Simulation summary

DFT-r2SCAN predicts that Sn₃CuPd₁₂ in P4/mmm has an optical reflectivity R at 450 nm of 61 %, an optical reflectivity R at 550 nm of 62 %, an optical reflectivity R at 633 nm of 64 % and an optical reflectivity R at 650 nm of 65 %.

r2SCAN+rVV10 predicts that Ce₂SBr₂ in R3̄m has a net magnetization of 0.0 Bohr magnetons per atom.

DFT-r2SCAN predicts that RhNiFeMo in I4̄m2 has a ρλ product along the least favorable axis of 12.8 ×10⁻¹⁶ Ω m² and a spin polarization P of the electric current of -42 %.

DFT-r2SCAN predicts that GdCsTe₃O₈ in R3̄ has an absolute value of the spin moment μS at the Gd site (SOC included) of 6.84 μ_B and a total spin magnetization with SOC of 6.97 μB per formula unit.

DFT-r2SCAN predicts that the 119Sn Mössbauer spectrum of Pd2AlSn4 in R-3m has a mean isomer shift δ with respect to CaSnO₃ or SnO₂ of 2.17 mm/s.

DFT-r2SCAN gives AlRhBa in Pnma an avg. Bader vol. (Ba) of 28.2 Å³, an avg. Bader vol. (Rh) of 35.3 Å³ and an avg. Bader vol. (Al) of 13.9 Å³.

DFT-r2SCAN predicts that Sc₂Ag₂Sr₃O₅S₂ in I4/mmm has an avg. Bader vol. (Ag) of 18.5 Å³, an avg. Bader vol. (Sr) of 17.3 Å³, an avg. Bader vol. (Sc) of 8.5 Å³, an avg. Bader vol. (O) of 14.7 Å³ and an avg. Bader vol. (S) of 24.9 Å³.

r2SCAN+rVV10 predicts that C₈H₆Cu₂I₂N₂ in P2₁/c has a distance to the convex hull of 208 meV atom⁻¹, a cohesive energy of the solid of 4.85 eV per atom, a ρ of 3.30 g/cc and a spin-orbit-corrected formation energy per atom of -0.024 eV per atom.

DFT-r2SCAN gives HoSm₃O₆ in R3̄ (remark: 4f levels left out) a distance to the convex hull of 3 meV atom⁻¹ and a ρ of 7.44 g/cc.

r2SCAN+rVV10 gives AgBa₂N in R3m a theoretical smallest direct band-gap energy Eg,dir of 0.85 eV.

DFT-r2SCAN predicts that BaMg5In2 in Immm has an avg. Bader vol. (Ba) of 31.7 Å³, an avg. Bader vol. (Mg) of 14.5 Å³ and an avg. Bader vol. (In) of 59.0 Å³.

DFT-r2SCAN gives CaMgPt2Ge2 in P-3m1 a DOS at the Fermi level (SOC included) of 0.37 per eV per atom.

DFT-r2SCAN predicts that cubic RuSrO₃ has an Im ε_inter at ħω = 3 eV of 5.3 and an Im ε_inter at ħω = 5 eV of 2.9.

DFT-r2SCAN predicts that Ca3IrZn3 in C2/m has a bare Drude plasma energy of 2.98 eV, an unscreened plasma energy (minimum over polarisation directions) of 2.27 eV, a lowest-energy plasmon of 11.37 eV, a plasmonic FOM (−Re ε/Im ε) at 633 nm of 0.46, a solar-weighted absorptance of an optically thick sample of 39 % and a luminous transmittance T_lum for a 10 nm thin film of 34 %.

DFT-r2SCAN predicts that inverse Heusler CoMn₂Si has a dNN(Mn–Co) of 2.44 Å, a shortest Mn–Mn distance of 2.44 Å and a dNN(Mn–Si) of 2.44 Å.

DFT-r2SCAN gives Co₃Fe₁₃ in P4/mmm an atomic volume of 12 A^3/atom.

DFT-r2SCAN gives Bi₂Pt₄Hf₃Sb₂ in I4̄2m a 6p orbital population per Bi atom (occupied states) of 3.6, an occupied Bi 6p band centre relative to the VBM of -3.01 eV, a 5s orbital population per Sb atom (occupied states) of 1.6, an occupied Sb 5s band centre relative to the VBM of -10.10 eV, a 5p orbital population per Sb atom (occupied states) of 3.5 and an occupied Sb 5p band centre relative to the VBM of -3.74 eV.

r2SCAN+U predicts that NiCaAs₂O₇ in P2₁/c has a magnitude of the Ni quadrupole coupling constant of 31.0 MHz and a highest-frequency Ni NQR line of 15.5 MHz.

DFT-r2SCAN gives Cs₂O₃H in Fmmm a H-site Vzz of 4.74 ×10²¹ V/m², a H quadrupolar asymmetry parameter ηQ of 0.00, a magnitude of the H quadrupole coupling constant of 0.327 MHz and a highest-frequency H NQR line of 0.246 MHz.

r2SCAN+rVV10 predicts that Gd2H2ICl3 in P3m1 has a net magnetization of 0.0 Bohr magnetons per atom.

r2SCAN+rVV10 predicts that C₁₈H₁₈O in P2₁ has a dNN(C–H) of 1.08 Å, a dNN(C–O) of 1.22 Å and a shortest C–C distance of 1.34 Å.

GW (G0W0@r2SCAN) predicts that GeAsTe₃ in P3̄1m has a theoretical bandgap energy of 0.7 eV.

DFT-r2SCAN predicts that Zn₂CuTa in P4/mmm has a DOS at the Fermi level (SOC included) of 0.34 per eV per atom and an atomization energy per atom with SOC of 3.67 eV per atom.

DFT-r2SCAN predicts that GaPdY in P6̄2m has an optical reflectivity R at 450 nm of 48 %, an optical reflectivity R at 550 nm of 45 %, an optical reflectivity R at 633 nm of 50 % and an optical reflectivity R at 650 nm of 51 %.

r2SCAN+U gives Rb₂Cr₂O₉As₂ in Pnma an effective mass of electrons of 2.40 m_e.

DFT-r2SCAN gives LiRbSO₄ in P2₁/c a dNN(S–O) of 1.48 Å, a dNN(Li–O) of 1.91 Å and a dNN(Rb–O) of 2.88 Å.

DFT-r2SCAN gives Zr3Pd3In2Al in Amm2 (remark: metallic, and in good metals electrons carry most of the heat) a B/G ratio of 2.30, a longitudinal wave speed cL of 5.08 km s⁻¹, a vt of 2.66 km s⁻¹, an average elastic wave velocity vm of 2.98 km s⁻¹, a θD of 333 K and a minimum lattice thermal conductivity κ_min of 0.82 W/m-K.

DFT-r2SCAN predicts that NbCa₃As₃O in Pnma has a mean atoms-in-molecules (AIM) charge on Ca of 1.49 e, a mean atoms-in-molecules (AIM) charge on Nb of 1.63 e, a mean atoms-in-molecules (AIM) charge on As of -1.59 e and a mean atoms-in-molecules (AIM) charge on O of -1.33 e.

DFT-r2SCAN predicts that Cu₂PdY₃ in P4/mmm has a Pd-site Vzz of -1.79 ×10²¹ V/m², a Pd quadrupolar asymmetry parameter ηQ of 0.00, a magnitude of the Pd quadrupole coupling constant of 28.6 MHz, a highest-frequency Pd NQR line of 8.58 MHz, a Cu-site Vzz of 0.60 ×10²¹ V/m² and a Cu quadrupolar asymmetry parameter ηQ of 0.00.

DFT-r2SCAN predicts that Ni₃Co₄V₂ in C2/m has a formation energy per atom of -0.1 eV per atom.

DFT-r2SCAN gives Zn₈Si in I4/mmm an electronic DOS at the Fermi energy of 0.28 per eV per atom.

DFT-r2SCAN gives TaWB2 in Pmc21 an electronic DOS at the Fermi energy of 0.36 per eV per atom.